{"compound": "α-Al₂O₃(0001) (hydroxylated, bridging OH: 15.3 nm⁻²)", "system": "band of the C-C stretch of CH bonded to two C and Hf (mixed with the C-C stretch of CH bonded to two C; bend of CH bonded to two C and Hf; the 3rd highest in wavenumber of 4 such; one mode per cell) at the reacting site after the step O-H* + Hf(MeCp)2Me(OMe) → O-Hf(MeCp)2(OMe)* + CH4, 1.4 nm² cell", "method": "rev-vdW-DF2", "remark": "such values missed their lab check in r2SCAN+rVV10; the product may have lower forms", "harmonic frequency [cm-1]": 1320}
{"compound": "fourth transition state in the aqueous cleavage of the Si-O bond of SiF3-OSi(OSiH3)3 (a cluster model of SiO2) by F⁻", "system": "3 further explicit waters, etchant at 1 mol/L, associative path; at this point: Si-O breaks", "method": "ωB97M-V/SMD//B3LYP-D4", "Si-O Wiberg bond order (bond to the leaving group)": 0.06, "partial charge on the central Si from IAO population analysis [e]": 2.03, "IAO charge on the leaving O [e]": -0.90}